Q: What does HSE give for the complex formed by C at an interstitial site and O at an interstitial site in diamond cubic Si (charge +1, spin 1/2, about Cs symmetry, nucleus: Si with 1 C at 1.81 Å and 3 Si at 2.34 to 2.39 Å, 1.81 Å from the atom with the most spin) (remark: sensitive to the k-mesh; rough, as it's sensitive to the k-mesh; the isotropic part lacks core polarization)?
A: The isotropic part of the ²⁹Si hyperfine tensor is 30.0 MHz and the b(²⁹Si) (A∥ = a + 2b) is -1.43 MHz.

Task: estimate the HSE result for a Si-site vacancy in 3C-SiC (3C polytype, charge +1, spin 1/2, about C2v symmetry, nucleus: Si with 4 C at 1.85 to 1.90 Å, 1.85 Å from the atom with the most spin, mean of 6 alike) (remark: a lower, rearranged state exists; the state is in doubt; may be spin-contaminated; the isotropic part lacks core polarization).
Answer: isotropic part of the ²⁹Si hyperfine tensor 28.9 MHz and b(²⁹Si) (A∥ = a + 2b) 0.89 MHz